Calculated properties

* bare TiN(100) surface relative to an amorphous Si$_3$N$_4$ surface with NH$_2$ and NH densities of 4.3 and 4.3 nm⁻², initial uptake of bis(cyclopentadienyl)ruthenium after the inhibitor butanal (100 Pa; a full layer wherever it stays), precursor gas at 10 Pa: transition-state theory on rev-vdW-DF2//r²SCAN+rVV10 (no better than guessing on published processes) (remark: this method missed its lab check on sticking probabilities; first steps on ideal surfaces, not a film's selectivity; one patch of a glass that a learned potential made; the limits are for a further step that takes 1 s or no time; the slab has a lower form; this approach missed its lab check on selectivity; uptake on TiN(100) is rough) lower bound on log₁₀(r_TiN(100)/r_Si$_3$N$_4$) at 150 °C -27.6, lower bound on log₁₀(r_TiN(100)/r_Si$_3$N$_4$) at 250 °C -24.6, lower bound on log₁₀(r_TiN(100)/r_Si$_3$N$_4$) at 350 °C -22.5, upper limit of lg(R_TiN(100)/R_Si$_3$N$_4$) at T = 150 °C -15.4, upper limit of lg(R_TiN(100)/R_Si$_3$N$_4$) at T = 250 °C -12.3, upper limit of lg(R_TiN(100)/R_Si$_3$N$_4$) at T = 350 °C -10.1